DFT results

optB88-vdW//rev-vdW-DF2 predicts that an adlayer of acac on Al-terminated θ-CuAl2(001) (1.46 nm² cell, acac: acetylacetonate) (remark: not checked against measurements; the surface itself rearranges; a forced packing, past saturation) has a mean formation energy per adsorbate at 4.8 per nm², referenced to CH4(g), H2O(g) and H2(g) of 3.58 eV and a mean formation energy per adsorbate at 5.5 per nm², referenced to CH4(g), H2O(g) and H2(g) of 4.43 eV. optB88-vdW//rev-vdW-DF2 gives an adlayer of hfac on Ir(111) (1.61 nm² cell, hfac: hexafluoroacetylacetonate) (remark: not checked against measurements; lies above a mixture of thinner and denser layers in rev-vdW-DF2) a ⟨ΔEf⟩ per adsorbate at 1.2 nm⁻² vs. H2O(g), CH4(g), HF(g), H2(g) of 8.22 eV.